At the LDA level, IrNb2Si2(100) (P4/mbm) (12.2 Å thick layer) (remark: doubtful: it includes the strain energy of another functional's geometry) shows a surface energy of 2.73 J m-2. At the MS1 level, a neutral V vacancy in SrGeV2O8 (P-3) (36-atom cell) shows a net spin magnetic moment per cell of 0.999 Bohr magnetons and a largest atomic spin magnetic moment of 0.519 Bohr magnetons. According to HISS, MnLa2MgO6(11-20) (R-3) (8.2 Å thick layer) has a net spin moment of 0.30 μB/atom. According to HSE06, Li2MgSiSeS3 (Cm) (remark: doubtful) has a directionally averaged hole effective mass (harmonic mean) of 1.314 mₑ. At the PBEsol level, the Nd_La defect in rhombohedral lanthanum gallium oxide (R-3c) (1 out of 6) shows a lattice parameter along the a axis of 5.515 angstrom, a lattice parameter c of 13.24 angstrom, an average distance from the dopant site to its 3 nearest neighbors of 2.338 angstrom and a volume change per atom of -0.501 %. According to optB88-vdW, the Pt_Pd defect (site 3 of 3) in SnPd5 (C2/m) (1 out of 30) has a N(E) within ~0.4 eV of EF of 0.791 states/eV per atom. According to r²SCAN, CoFe3Mn(110) (Imm2) (4.0 Å thick layer) has a net spin moment of 2.74 μB/atom. At the PBEsol level, IrRhCo2Al4 (P4/mmm) shows a net spin moment of 0.04 μB/atom. According to r2SCAN+D3(BJ), a sheet of TaSSe (R3m) (number of layers: 4) has a N(E) within ~0.2 eV of EF of 0.759 states/eV per atom. At the GAM level, MoWTaP3 (R3) shows a N(E) within ~0.4 eV of EF of 0.416 states/eV per atom. At the r²SCAN level, Ru4VTa2Sc (P4/mmm) shows a mean atomic volume of 15.3 Å^3/atom. According to r²SCAN, Fe substituting for Pt in Hf6PtSn (Pm-3) (1 in 4) has a lattice parameter along the a axis of 5.477 angstrom, an average distance from the dopant site to its 12 nearest neighbors of 3.044 angstrom and a volume change per atom of 0.310 %.